Within DFT-PBEsol, BaLaNO (R3m) is found to have a lattice constant a of 3.775 Å and a lattice constant c of 18.84 Å. Within DFT-PBEsol, a cadmium dopant on a magnesium site in Mg<sub>4</sub>CuGa (I422) (1 in 16) is found to have a substitution energy of 0.0 eV. Within rVV10, a sheet of VTeSe4 (P-1) (2 layers) is found to have a density of states within about 0.2 eV of the Fermi level of 0.308 states/eV per atom. Within HSE06+D3, a neutral vacancy on the sulfur sublattice (site 1 of 2) in TiS<sub>2</sub>I<sub>2</sub> (C2/m) (30-atom cell) is found to have a theoretical widest gap near the Fermi level of 1.736 eV and a theoretical gap between filled and empty levels of 1.736 eV. A neutral vacancy on the lead sublattice (site 1 of 3) in Pb<sub>3</sub>SnSSe<sub>3</sub> (Pmm2) (32-atom cell, from the pure elements) was studied in optPBE-vdW (remark: doubtful: it includes the strain energy of another functional's geometry), where its formation energy equals 1.7 eV. Within DFT-PBEsol, Al<sub>4</sub>N<sub>3</sub>P(11-20) (P3m1) (6.5 Å film) is found to have a surface energy of 1.1 J/m2. Within mBEEF, Pb<sub>2</sub>CdSe<sub>3</sub>(10-10) (P-3m1) (3.6 Å film) (remark: doubtful: it includes the strain energy of another functional's geometry) is found to have a surface energy of 0.3 J/m2. Within r²SCAN+D3(BJ), V<sub>2</sub>TaMoS<sub>8</sub> (Pmm2) is found to have a density of states within about 0.4 eV of the Fermi level of 0.323 states/eV per atom, a spin polarisation near the Fermi level of -10.06 % and a largest spin moment on one atom of 0.993 μB. CrRh<sub>3</sub>(11-20) (P-6m2) (4.0 Å film) was studied in DFT-HSE06, where its density of states within about 0.2 eV of the Fermi level equals 0.683 states/eV per atom. Al<sub>4</sub>B<sub>2</sub>N<sub>2</sub>As<sub>3</sub>P (P1) was studied in DFT-PBEsol, where its volume equals 15 Å³/atom. The (110) surface of Fe2GeSi (P4/mmm) (9.9 Å film) was studied in DFT-PBEsol, where its surface energy equals 1.6 J/m2. A neutral vacancy on the oxygen sublattice (site 1 of 3) in hexagonal lithium manganese borate (36-atom cell, from the pure elements) was studied in DFT-HSE06 (remark: not the ground state), where its formation energy equals 6.0 eV.